Computed values

Calculations on the cyclo-CCCH₂CHCHCHCHCH adsorption structure on Rh(100) with optB88-vdW//rev-vdW-DF2 (remark: the same calculation in rev-vdW-DF2 missed its lab check) yield a ΔEf [CH₄(g)/H₂(g) reference] of 7.03 eV. With RPBE//rev-vdW-DF2, we obtain for NH2NH adsorbed on Ru(10-15) precovered with 1.2 dmbd per nm² (1.69 nm² cell, dmbd: 2,3-dimethylbutadiene) (remark: the same calculation in rev-vdW-DF2 missed its lab check on clean surfaces) a ΔEf [NH₃(g)/H₂(g) reference] of 1.18 eV. With RPBE//rev-vdW-DF2, we obtain for CHCHC(C)CHCH adsorbed on Si-terminated HfSi(210) (axes b < c < a) (remark: the same calculation in rev-vdW-DF2 missed its lab check) a ΔEf [CH₄(g)/H₂(g) reference] of 9.13 eV. With r²SCAN+rVV10//rev-vdW-DF2, we obtain for CH₃C(C)NCCH₂ on η2-CuAl(001) with mixed Al/Cu termination (cell axes ordered b < c < a) (remark: the same calculation in rev-vdW-DF2 missed its lab check) a formation energy (gas-phase references: CH₄, NH₃, H₂) of 6.63 eV. With DFT-HSE06, we obtain for a Ga vacancy near the interface of Al2SiO5 on GaN(0001) (6.1 Å into the GaN from interface 1, the Ga face, (0001), of GaN against Al2SiO5, at a site bonded to 4 N, Fermi level at the VBM of GaN, against α-Ga) (remark: one site in one model; the defect moves or rebonds away from this site; not converged with the cell's size; a hybrid's energy for a metal is a doubtful reference; not checked against measurements) a defect formation energy in charge state +4 of 5.03 eV and a defect formation energy in charge state +3 of 5.12 eV. Calculations on Zr(CH3O)(MeCp)(CH3) adsorbed on Si-terminated ZrSi2(021) (axes c < a < b) with r²SCAN+rVV10//rev-vdW-DF2 (remark: the same calculation in rev-vdW-DF2 missed its lab check) yield a formation energy relative to Zr(s), CH₄(g), H₂O(g) and H₂(g) of 4.28 eV. With DFT-r2SCAN, we obtain for Al₂O₃/In₀.₅Ga₀.₅As(110) interface with a nearby oxygen vacancy (0.3 Å into the amorphous Al2O3 from interface 1, the upper (110) face of In0.5Ga0.5As against Al2O3, at a site bonded to 2 Al + 1 Ga, Fermi level at the VBM of In0.5Ga0.5As, against O2 molecules) (remark: one site in one model; includes a wider rearrangement of the stack; the carrier is trapped on other atoms nearby; not converged with the cell's size; not checked against measurements) a defect formation energy in charge state +1 of 4.22 eV. With DFT-HSE06, we obtain for oxygen vacancy (V_O) in amorphous indium silicon oxide with In:Si = 14:1 (mean over 4 sites with 3 In around the O site, Fermi level at the conduction band minimum, against ½O2) (remark: a learned potential made the glass; not checked against measurements) a formation energy in charge state +2 of 2.14 eV. Calculations on SiH₂Cl adsorbed at Co/Si-terminated CoSi(100) with 0.6 nm⁻² of pre-adsorbed iPr-dad (1.56 nm² cell, iPr-dad: 1,4-diisopropyl-1,4-diazabutadiene) with rev-vdW-DF2 (remark: this method missed its lab check on clean surfaces) yield a formation energy (gas-phase references: SiH₄, HCl, H₂) of -2.43 eV. Calculations on O at an interstitial site near the interface between (112̄0)-oriented 4H-SiC and its SiO₂ overlayer (0.8 Å into the amorphous SiO2 from interface 1, bonded to 2 Si at charge +1, bonded to 2 Si at charge -2, Fermi level at the VBM of 4H-SiC, against O2 molecules) with DFT-HSE06 (remark: one site in one model; its rebonding leaves an atom further out short of a bond; the defect moves or rebonds away from this site; not converged with the cell's size; its depth differs with its charge; not checked against measurements) yield a defect formation energy in charge state -2 of 2.99 eV. With optB88-vdW//rev-vdW-DF2, we obtain for C2* on Al/Ru-terminated RuAl(110) (remark: the same calculation in rev-vdW-DF2 missed its lab check) a ΔEf [CH₄(g)/H₂(g) reference] of 3.24 eV. With DFT-r2SCAN, we obtain for V_O in a-In-Sn-Zn-O (In:Sn:Zn = 3:1:2) (mean over sites, Fermi level at the conduction band minimum, against ½O2) (remark: a learned potential made the glass; not checked against measurements) a formation energy in charge state +2 of 2.03 eV. Calculations on atomic H adsorbed on Mo(110) precovered with 1.7 acac per nm² (1.75 nm² cell, acac: acetylacetonate) with r²SCAN+rVV10//rev-vdW-DF2 (remark: the same calculation in rev-vdW-DF2 missed its lab check on clean surfaces; the search may have missed a lower arrangement of the layer) yield a formation energy with H₂(g) as the reference state of -0.91 eV. Calculations on CH₂CHCH on Al-terminated Ni₂Al₃(101̄1) with optB88-vdW//rev-vdW-DF2 (remark: the same calculation in rev-vdW-DF2 missed its lab check) yield a ΔEf [CH₄(g)/H₂(g) reference] of 2.08 eV. Calculations on adsorbed N(CH₃)₂ on θ-CuAl₂(101) with mixed Al/Cu termination with rev-vdW-DF2 (remark: this method missed its lab check) yield a formation energy (gas-phase references: CH₄, NH₃, H₂) of 0.79 eV. Calculations on Ir(CO)_ad on the IrAl(110) facet terminated by both Al and Ir and already bearing Al(CH₃) at a surface density of 6.8 nm⁻² (1.02 nm² cell) with rev-vdW-DF2 (remark: this method missed its lab check on clean surfaces) yield a formation energy relative to Ir(s), CH₄(g), H₂O(g) and H₂(g) of -0.25 eV and a change in adsorbate binding energy from the clean surface (positive = weakened, negative = strengthened) of -2.35 eV. Calculations on interstitial O near the interfaces of the Si(110)/SiO₂/HfO₂ stack (0.9 Å into the amorphous SiO2 from interface 3, the second interface of SiO2 with HfO2, bonded to 1 Hf + 1 O + 1 Si at charge 0, bonded to 1 Hf + 1 Si at charge -2, Fermi level at the VBM of Si, against O2 molecules) with DFT-r2SCAN (remark: one site in one model; includes a wider rearrangement of the stack; not converged with the cell's size; not checked against measurements) yield a defect formation energy in charge state -2 of 0.20 eV. Calculations on H* on I-precovered, Al/Sc-terminated Al₃Sc(111) (5.2 I/nm²) (1.16 nm² cell) with RPBE//rev-vdW-DF2 (remark: the same calculation in rev-vdW-DF2 missed its lab check on clean surfaces) yield a formation energy with H₂(g) as the reference state of -0.17 eV and a change in adsorbate binding energy from the clean surface (positive = weakened, negative = strengthened) of 0.13 eV. With r²SCAN+rVV10//rev-vdW-DF2, we obtain for atomic H adsorbed on Al/Co-terminated CoAl(110) precovered with 3.3 CH₂CHCH₂ per nm² (0.91 nm² cell) (remark: the same calculation in rev-vdW-DF2 missed its lab check on clean surfaces; the slab's lower magnetic state isn't used) a formation energy with H₂(g) as the reference state of -0.97 eV and a change in adsorbate binding energy from the clean surface (positive = weakened, negative = strengthened) of -0.12 eV. Calculations on Hf_Al near the a-HfO₂/a-Al₂O₃ interface (2.1 Å into the amorphous Al2O3 from interface 1, at a site bonded to 5 O, Fermi level at the VBM of amorphous HfO2, against hcp Hf and fcc Al) with DFT-r2SCAN (remark: one site in one model; not checked against measurements) yield a defect formation energy in charge state +1 of -3.66 eV. Calculations on near-interface V_S, amorphous SiO₂ on 1L MoS₂ (1.5 Å into the monolayer MoS2 from interface 1, at a site bonded to 3 Mo, Fermi level at the VBM of monolayer MoS2, against orthorhombic S8) with HISS (remark: one site in one model; a broken-symmetry spin state; not checked against measurements) yield a defect formation energy in charge state -1 of 4.34 eV. Calculations on interstitial H near the Al₂O₃–InP(001) interface (In-terminated InP) (1.7 Å into the InP from interface 2, the lower cation-terminated (001) face of InP against Al2O3, bonded to 1 P at charge +1, bonded to 1 P at charge -1, Fermi level at the VBM of InP, against H2 molecules) with DFT-r2SCAN (remark: one site in one model; its depth differs with its charge; not checked against measurements) yield a defect formation energy in charge state -1 of 1.95 eV. Calculations on an interstitial O2 molecule in amorphous In-Ga-Zn oxide (In:Ga:Zn = 3:1:1) (at a site beside a void where it rests at charge 0 as a triplet O2 molecule, with O bonded to no metal, and O bonded to no metal, Fermi level at the conduction band minimum, against O2 gas) with DFT-r2SCAN (remark: a learned potential made the glass; not checked against measurements, and a related check on crystals missed; without dispersion; one site in one model; includes a lasting rearrangement of the glass) yield a formation energy in charge state -2 of 0.10 eV. Calculations on CN on Al-terminated NiAl(100) with r²SCAN+rVV10//rev-vdW-DF2 (remark: the same calculation in rev-vdW-DF2 missed its lab check) yield a formation energy (gas-phase references: CH₄, NH₃, H₂) of 1.74 eV.